Computed values

1. NiFeB2 (space group #31), (010) face, 10.2 Å film: PBEsol (remark: doubtful) mean distance to the nearest neighbour 1.940 Å, distance between the film's outermost nuclei 9.060 Å, shortest distance between two atoms 1.809 Å
2. Ti2Nb2C3N (space group #139): MACE-MPA-0 (machine-learned potential) formation energy -0.94 eV per atom
3. BaSrZr2O6 (space group I-42m): PBE (remark: doubtful) hole mass (harmonic mean over directions) 2.345 m_e
4. ordered Cs0.5Rb0.5O (space group #44), (100) face, 6.3 Å film: PBE+D3 ionization potential 1.93 eV
5. Be2Na2RbCsF8 (space group #143): PBEsol shear modulus (Hill average) 9.05 GPa, Young's modulus (Hill average) 24.31 GPa, highest zone-centre vibration of the computed cell 837.2 cm⁻¹, energy of mixing from RbNaBeF4 and CsNaBeF4 in the P63 structure 1.465 meV/atom, Poisson's ratio (Hill average) 0.343, longitudinal speed of sound in a polycrystal 3.537 km/s
6. B2NP (space group #160): GLLB-SC calculated band gap 0.49 eV
7. Bi2Sb2Te5Se (space group #1), neutral bismuth vacancy (V_Bi) (next to 2 Se and 4 Te), 30-atom cell: PBE+D4 calculated widest gap near the Fermi level 0.555 eV, calculated gap between filled and empty levels 0.000 eV
8. PdCo3 (space group #44): PBEsol lattice constant a 2.571 Å, lattice constant b 8.213 Å, lattice constant c 4.407 Å, density 10.11 g/cm³, mean distance to the nearest neighbour 2.485 Å, shortest distance between two atoms 2.475 Å
9. ordered K0.8Na0.2Cl (space group #71), (010) face, 6.2 Å film: HSE06@PBE calculated smallest direct gap 6.135 eV
10. Ga3Ca2SrGe3H3 (space group #146): PW91 calculated band gap 0.63 eV
11. CuCo (space group #187), (11-20) face, 7.4 Å film: PBEsol surface energy 2.32 J/m²
12. BN (space group F-43m): HSE06@PBE calculated band gap 5.85 eV [experimental value: band gap = 6.4 eV (zincblende, 300 K)]
13. Sc2Se2Te (space group R3m), P substituting for Se (3-fold site), under -1% of biaxial strain in the (0001) plane, 25% P: LDA (remark: doubtful) net spin moment of the cell 0.303 μB, largest spin moment on one atom 0.178 μB
14. Ru (elemental ruthenium) (space group #225), neutral carbon interstitial defect (C_i), 27-atom cell, from the pure elements: AM05 (remark: doubtful: it includes the strain energy of another functional's geometry) formation energy 0.47 eV
15. CuAg2Sb (space group #31), (100) face, 9.2 Å film: PBE+D4 work function 4.29 eV
16. FeRu (space group #221), (110) face, 8.4 Å film: MACE-MPA-0 (machine-learned potential) surface energy 2.17 J/m²
17. GaIn2As3 (space group #8): LDA volume 25.8 Å³ per atom
18. rock-salt scandium(III) nitride (space group #225), oxygen at the nitrogen position (O_N), 6.25% O: PBEsol calculated gap between filled and empty levels 0.000 eV
19. Mo2WGe6 (space group #21), neutral antisite molybdenum on the germanium sublattice (Mo_Ge) (next to 5 Ge, 2 Mo and 3 W), 36-atom cell: LDA calculated gap between filled and empty levels 0.000 eV
20. SrO (strontium monoxide), (001)-oriented slab, about 13 Å thick: PBEsol lattice constant a 3.630 Å, mean distance to the nearest neighbour 2.507 Å, height between the outermost atoms 10.21 Å
21. NaNO2 (space group Imm2): PBE static dielectric constant 5.3 [experimental value: static permittivity = 8]
22. ordered Al0.75Ga0.25P (space group #215): PBEsol shear modulus (Hill average) 47.44 GPa, Young's modulus (Hill average) 120.3 GPa, highest zone-centre vibration of the computed cell 433.7 cm⁻¹, energy of mixing from GaP and AlP in the F-43m structure 3.120 meV/atom, Poisson's ratio (Hill average) 0.268, Vickers hardness (empirical estimate) 7.164 GPa
23. WHfO4 (space group #65), (010) face, 13.9 Å film: PBEsol mean distance to the nearest neighbour 1.994 Å, distance between the film's outermost nuclei 13.11 Å, shortest distance between two atoms 1.904 Å
24. Zr2TiN3 (space group #164), neutral titanium vacancy (V_Ti), 24-atom cell, from the pure elements: optB88-vdW (remark: doubtful: it includes the strain energy of another functional's geometry) formation energy 3.50 eV